| compound | symmetry | system | method | remark | result |
|---|---|---|---|---|---|
| NbTa$_2$Mo$_3$ | Amm2 | - | HISS | - | density of states within about 0.2 eV of the Fermi level 0.576 states/eV per atom |
| Ag$_2$Cu$_3$Al$_2$ | C2/m | - | MACE-MPA-0 (machine-learned potential) | - | volume 14.4 Å³/atom |
| TiAs$_2$S$_6$ | R3 | (0001) in-plane biaxial strain of +1.5% | HSE06+D3 | without LO-TO splitting | highest zone-center phonon 418 cm-1 |
| Hf$_2$N$_2$S | P6$_3$/mmc | - | r²SCAN | without LO-TO splitting | highest zone-center phonon 651 cm-1 |
| AlB$_2$N$_3$ | I$\bar{4}$m2 | (001) in-plane biaxial strain of +0.5% | GLLB-SC | - | calculated band gap 5.51 eV |
| Rb$_2$Cu$_2$HfS$_4$ | C222 | - | LDA+U | - | calculated band gap 2.28 eV |
| Al$_2$Se$_5$ | C2/m | ε_[010] = -2%, uniaxial | SevenNet-0+D3(BJ) (machine-learned potential) | without LO-TO splitting | highest zone-center phonon 404 cm-1 |
| BaCaBi$_2$O$_4$I$_2$ | Amm2 | (001) in-plane biaxial strain of +3% | r²SCAN | - | volume 24.4 Å³/atom |
| W3S8O | Cmmm | - | PET-MAD-S 1.6 (machine-learned potential) | - | bulk modulus 93 GPa |
| Ti$_3$Mo$_2$Zr$_3$C$_8$ | P3m1 | - | GGA-PBEsol | - | volume 13.9 Å³/atom |
| RhSn$_2$ | Fm$\bar{3}$m | (001) in-plane biaxial strain of +2% | PET-MAD-S 1.6 (machine-learned potential) | without LO-TO splitting | highest zone-center phonon 156 cm-1 |
| kesterite-type CZGSe | - | - | PET-OMat-S (machine-learned potential) | - | bulk modulus 61 GPa |
| Ti$_3$Pt$_2$Ga | P4/mmm | - | r²SCAN+SOC | - | density of states within about 0.2 eV of the Fermi level 0.974 states/eV per atom |
| Li$_2$SiS$_3$ | Cmc2$_1$ | at a pressure of 4 GPa | HSE | - | volume 17.9 Å³/atom |
| V2Ni4Al3Ga3 | I4/mmm | - | GGA-PBEsol | - | volume 12.4 Å³/atom |
| L12 Mn$_3$Ge | Pm$\bar{3}$m | ε_[001] = +1.2%, uniaxial | GGA-PBEsol | without LO-TO splitting | highest zone-center phonon 307 cm-1 |
| Ti$_2$WC$_2$Si | P6$_3$mc | - | GGA-PBEsol | - | bulk modulus 229 GPa |
| BaCaZnTe$_3$ | Cmcm | under +2.25% shear between [001] and [100] | HSE | - | calculated smallest direct gap 2.324 eV |
| Mg$_3$Zn$_4$Te$_7$ | R3m | - | r²SCAN | without LO-TO splitting | highest zone-center phonon 295 cm-1 |
| Mg2SnO4 | P-3m1 | - | r²SCAN+D3(BJ)-ATM | doubtful: it includes the strain energy of another functional's geometry | formation energy -2.32 eV/atom |
| LiCuGa2S4 | I-4 | - | rMS-RPBEl | doubtful: it includes the strain energy of another functional's geometry | formation energy -0.73 eV/atom |
| Ti$_4$MoCu$_3$ | P4/mmm | lattice parameters set to Ti$_4$MoRu$_3$ values | GGA-PBEsol | - | magnetic moment 0.20 μB/atom |
| Y$_2$Mn$_2$IrRuGe$_4$ | C222 | - | r²SCAN | - | volume 17.4 Å³/atom |
| TaIrRhNi | Pmmm | - | HSE | doubtful: it includes the strain energy of another functional's geometry | formation energy -0.63 eV/atom |